Computed values

Task: estimate the HSE06 on r²SCAN geometries result for a Zn atom (bonded to 5 O; 2.64 Å from the defect) at interstitial H (charge +1; as a hydroxyl; nearest metals Zn at 2.4 Å, Zn at 2.5 Å, Zn at 2.5 Å, Zn at 2.6 Å and Zn at 2.6 Å) in amorphous In-Zn oxide (In:Zn = 1:5) (remark: such values missed their lab check; a learned potential made the glass; includes a lasting rearrangement of the glass).
Answer: C_Q (e²qQ/h) of ⁶⁷Zn 15.7 MHz

Q: What does HSE06 on r²SCAN geometries give for a Zn atom (neighbours O at 1.88, 2.06 and 2.07 Å; H at 1.61 Å; nearest metal Zn at 2.76 Å; 1.61 Å from the defect) at an O vacancy holding two H (charge 0; as two H on metals; the missing O was bonded to 1 In, 1 Ga and 2 Zn; nearest metals In at 2.1 Å, Zn at 2.1 Å, Zn at 2.1 Å, Ga at 2.5 Å and Zn at 3.4 Å) in amorphous In-Ga-Zn oxide (In:Ga:Zn = 1:1:2) (remark: such values missed their lab check; a learned potential made the glass)?
A: The C_Q (e²qQ/h) of ⁶⁷Zn is 25.1 MHz and the quadrupolar asymmetry parameter η_Q is 0.89.

Task: estimate the r²SCAN result for a Zn atom (bonded to 4 O; 3.29 Å from the defect) at an O vacancy holding one H (charge +1; as H on metal; the missing O was bonded to 1 In and 3 Zn; nearest metals Zn at 2.0 Å, Zn at 2.1 Å, In at 2.4 Å, Zn at 2.8 Å and Zn at 3.4 Å) in amorphous indium-zinc oxide (1:3 In:Zn) (remark: such values missed their lab check; a learned potential made the glass).
Answer: C_Q (e²qQ/h) of ⁶⁷Zn 15.5 MHz and quadrupolar asymmetry parameter η_Q 0.65

Q: What does LAK on r²SCAN geometries give for a Zn atom (bonded to 4 O; 2.89 Å from the defect) at an O vacancy holding two H (charge +2; as one H on metal and a hydroxyl; the missing O was bonded to 2 Ga and 1 Zn; nearest metals Ga at 1.9 Å, Ga at 1.9 Å, Ga at 2.9 Å, Zn at 3.0 Å and Zn at 3.3 Å) in amorphous gallium-zinc oxide (1:2 Ga:Zn) (remark: such values missed their lab check; a learned potential made the glass)?
A: The C_Q (e²qQ/h) of ⁶⁷Zn is 23.9 MHz.

Q: What does r²SCAN give for a Zn atom (bonded to 4 O; to 5 O without the defect; 2.59 Å from the defect) at an O vacancy holding one H (charge -1; as H on metal; the missing O was bonded to 1 Ga and 3 Zn; nearest metals Ga at 1.8 Å, Zn at 2.0 Å, Zn at 2.0 Å, Zn at 2.6 Å and In at 3.3 Å) in amorphous multicomponent oxide with In, Ga and Zn cations in a mole ratio of 1:3:6 (remark: such values missed their lab check; a learned potential made the glass; it may ionize in a larger cell; metals trap two of the electrons, and in HSE06 such forms are almost never as stable as charge +1)?
A: The C_Q (e²qQ/h) of ⁶⁷Zn is 16.7 MHz and the quadrupolar asymmetry parameter η_Q is 0.11.

Task: estimate the LAK on r²SCAN geometries result for a Zn atom (bonded to 4 O; 3.42 Å from the defect) at interstitial H (charge -1; as a hydroxyl; nearest metals Zn at 2.3 Å, In at 2.5 Å, In at 2.7 Å, In at 2.8 Å and In at 2.9 Å) in amorphous indium-zinc oxide (2:1 In:Zn) (remark: such values missed their lab check; a learned potential made the glass; it may ionize in a larger cell; metals trap two of the electrons, and in HSE06 such forms are almost never as stable as charge +1).
Answer: C_Q (e²qQ/h) of ⁶⁷Zn 25.3 MHz

Task: estimate the r²SCAN result for a Zn atom (bonded to 4 O; to 5 O without the defect; 3.92 Å from the defect) at an O vacancy (charge +2; the missing O was bonded to 1 In, 1 Ga and 1 Zn; nearest metals Zn at 1.9 Å, In at 2.2 Å, Zn at 2.5 Å, Ga at 3.1 Å and Zn at 3.4 Å) in amorphous InGaZnO4 (cooled at 270 K/ps) (remark: such values missed their lab check; a learned potential made the glass; includes a lasting rearrangement of the glass).
Answer: C_Q (e²qQ/h) of ⁶⁷Zn 27.0 MHz and quadrupolar asymmetry parameter η_Q 0.27

Q: What does LAK on r²SCAN geometries give for a Zn atom (bonded to 4 O; 2.98 Å from the defect) at an O vacancy (charge +2; the missing O was bonded to 2 Ga and 1 Zn; nearest metals Ga at 2.1 Å, Zn at 2.6 Å, Zn at 3.0 Å, Ga at 3.3 Å and Zn at 3.4 Å) in amorphous gallium-zinc oxide (1:5 Ga:Zn) (remark: such values missed their lab check; a learned potential made the glass; the sign means little, as η is near 1)?
A: The C_Q (e²qQ/h) of ⁶⁷Zn is 8.2 MHz.

Q: What does LAK on r²SCAN geometries give for a Zn atom (with a share of the trapped electrons; neighbours O at 1.92 and 1.99 Å; nearest metal Zn at 2.43 Å; 4.69 Å from the defect) at interstitial H (charge -1; as a hydroxyl; nearest metals Zn at 2.5 Å, Zn at 2.5 Å, In at 2.7 Å, In at 2.9 Å and Zn at 3.0 Å) in amorphous indium-zinc oxide (1:2 In:Zn) (remark: such values missed their lab check; a learned potential made the glass; it may ionize in a larger cell; metals trap two of the electrons, and in HSE06 such forms are almost never as stable as charge +1; includes a lasting rearrangement of the glass)?
A: The C_Q (e²qQ/h) of ⁶⁷Zn is 42.1 MHz and the quadrupolar asymmetry parameter η_Q is 0.71.

Q: What does LAK on r²SCAN geometries give for a Zn atom (bonded to 4 O; 2.80 Å from the defect) at interstitial H (charge +1; as a hydroxyl; nearest metals Ga at 2.4 Å, Zn at 2.7 Å, Ga at 2.8 Å, Zn at 2.8 Å and Ga at 3.4 Å) in amorphous gallium-zinc oxide (1:1 Ga:Zn) (remark: such values missed their lab check; a learned potential made the glass)?
A: The C_Q (e²qQ/h) of ⁶⁷Zn is -14.4 MHz.

Task: estimate the LAK on r²SCAN geometries result for a Zn atom (bonded to 4 O at 1.93 to 2.02 Å) in amorphous In-Ga-Zn oxide (In:Ga:Zn = 2:3:1) (defect-free, quenched sample 5) (remark: such values missed their lab check; a learned potential made the glass).
Answer: C_Q (e²qQ/h) of ⁶⁷Zn -11.1 MHz

Task: estimate the HSE06 on r²SCAN geometries result for a Zn atom (bonded to 6 O; 3.64 Å from the defect) at an O vacancy holding one H (charge +1; as H on metal; the missing O was bonded to 1 In and 2 Zn; nearest metals Zn at 1.9 Å, Zn at 2.0 Å, In at 2.1 Å, In at 3.3 Å and Ga at 3.4 Å) in amorphous In-Ga-Zn oxide (In:Ga:Zn = 3:1:2) (remark: such values missed their lab check; a learned potential made the glass).
Answer: C_Q (e²qQ/h) of ⁶⁷Zn 13.8 MHz